- Y3Cu4Si4 (Immm): GGA-PBEsol average volume per atom 16 Å3/atom